DFT results

With PBEsol+DMFT, we obtain for hexagonal FePdS<sub>2</sub> in P-6m2 (P = 4 GPa) a largest lasting moment of a d shell in the paramagnet of 0.523 μB, a largest instantaneous moment of a d shell of 1.745 μB and a mass enhancement of the quasiparticles of 1.504.

With PBEsol+U, we obtain for tetragonal SmMn<sub>2</sub>Sn<sub>2</sub> in I4/mmm a magnetic moment of 1.1 μB/atom.

With HSE06, we obtain for Cd3Hg2ZnTe6 in P3m1 (+0.8% biaxial strain in the (0001) plane) a computed smallest direct gap of 0.746 eV, an energy relative to the unstrained cell of 0.878 meV/atom and a mean in-plane stress, positive in tension of 0.598 GPa.

Calculations on YLuAl2O6 in P-3m1 with HLE16 yield a hole mass (harmonic mean over directions) of 1.519 m_e.

Calculations on monoclinic SiH<sub>2</sub>Br<sub>2</sub> in C2/c (P = 2 GPa) with HISS yield a computed smallest direct gap of 6.597 eV and a hole mass (harmonic mean over directions) of 1.810 m_e.

With PBEsol, we obtain for tetragonal Ba<sub>4</sub>AsTe<sub>2</sub>I in I4/mmm a formation energy of -1.6 eV/atom.

With PET-OMat-S (machine-learned potential), we obtain for orthorhombic Zr<sub>2</sub>VGe<sub>6</sub> in C222 a volume of 17 Å³/atom.

With HISS, we obtain for cubic Hf<sub>3</sub>Fe in Pm-3n (remark: not the ground state) a magnetic moment of 0.2 μB/atom.

Calculations on monoclinic silver carbonate (-0.75% [100] uniaxial strain) with r2SCAN yield an energy relative to the unstrained cell of 0.157 meV/atom and a uniaxial stress, positive in tension of -0.293 GPa.

With PBEsol, we obtain for monoclinic As<sub>3</sub>N<sub>5</sub> in C2/c a computed band gap of 1.7 eV.

Calculations on cubic perovskite thallium manganese fluoride with PBEsol yield a largest spin moment on one atom of 4.477 μB, a magnetocrystalline anisotropy (positive for an easy axis) of 0.000 meV/atom, a magnetocrystalline anisotropy per volume (positive for an easy axis) of 0.000 MJ/m³ and an orbital moment of the most magnetic element of 0.000 μB. Experiment gives TlMnF3 (Pm-3m) an ordered moment of 4.9 μB (cubic perovskite, for Mn, 4.2 K, neutron diffraction).

Calculations on tetragonal Co<sub>2</sub>Ni<sub>2</sub>GeSi in P4/mmm (constrained to the Ni<sub>2</sub>Pd<sub>2</sub>GeSi lattice) with PBEsol yield a mean distance to the nearest neighbour of 2.369 Å and a mean distance from the Co site to its 10 nearest neighbours of 2.604 Å.